DFT results

MnFe₃N₅ in P3m1 | r2SCAN (remark: the magnetic order is undecided) | net spin moment: 0.33 μB/atom